First-principles data

Compound	Symmetry	System	Method	Remark	Result
quartz (silicon dioxide)	P3<sub>2</sub>21, #154	biaxially strained by +2% in the (0001) plane	BKS (force field)	-	energy relative to the unstrained cell 2.890 meV/atom; mean in-plane stress, positive in tension 1.766 GPa
tetragonal In<sub>6</sub>Au<sub>6</sub>Zr<sub>3</sub>Hf	I-42m, #121	biaxially strained by -0.8% in the (001) plane	DFT (PBE)	doubtful	energy relative to the unstrained cell 1.246 meV/atom
rhombohedral Nb<sub>2</sub>Sc<sub>2</sub>CN<sub>3</sub>	R-3m, #166	-	DFT-LDA	-	density of states within about 0.2 eV of the Fermi level 0.329 states/eV per atom
tetragonal Mn<sub>2</sub>Cu<sub>2</sub>PAs	P4mm, #99	-	r2SCAN meta-GGA	-	magnetic moment 0.00 μB/atom
orthorhombic CuCoSi<sub>2</sub>	Pmc2<sub>1</sub>, #26	biaxially strained by -1% in the (001) plane	DFT (PBEsol)	-	density of states within about 0.2 eV of the Fermi level 0.292 states/eV per atom; energy relative to the unstrained cell 1.921 meV/atom; mean in-plane stress, positive in tension -2.760 GPa
HgBa2Ca2Zn3O8	P4/mmm	-	SevenNet-0 (machine-learned potential)	-	shear modulus (Hill average) 34.62 GPa; Young's modulus (Hill average) 90.23 GPa; elastic constant C11 150.9 GPa; elastic constant C12 95.27 GPa; elastic constant C13 25.40 GPa; elastic constant C33 120.1 GPa
rhombohedral Zn<sub>4</sub>MgS<sub>4</sub>Se	R3m, #160	-	AM05	-	electron effective mass 0.18 m_e
tetragonal In<sub>2</sub>SbBi	P4mm, #99	at p = 6 GPa	DFT-LDA	-	density of states at the Fermi level 0.390 states/eV per atom; mean Fermi velocity 7.280 10⁵ m/s